Task: estimate the r2SCAN+rVV10 result for a substitutional Cd impurity at the Bi site in a sheet of Bi2S3Sb2Te3 (on 1 of 4 sublattice sites) (remark: doubtful).
Answer: WF 5.5 eV

Task: estimate the PET-OMAD-S (machine-learned potential) result for neutral W on the Ir site (next to 12 Ir) in Ir7W (Fm-3m, no. 225) (32-atom host supercell, W-rich regime).
Answer: formation energy -1.3 eV

Q: What does optB88-vdW give for a neutral vacant Zr site in AuCZr2 (P63/mmc, no. 194) (calculated in a cell of 32 atoms)?
A: The average DOS within approximately ±0.4 eV of the Fermi level is 0.697 states/eV per atom.

Task: estimate the PBEsol result for the (010) surface of V2TaNbO8 (Immm) (9.8 Å film).
Answer: WF 4.3 eV